near-interface H interstitial in GeO2/Ge(110), on the a-GeO2 side, 4.8 Å from interface 2, bonds to O: 1 at charge +1, 1 at charge -1
functional: HSE06 hybrid DFT
remark: one site in one model; the H stays a proton, with its electrons on the stack's own atoms; this method missed its lab check
isotropic Ge-73 hyperfine coupling of the atom with the most spin (charge state 0): -867.1 MHz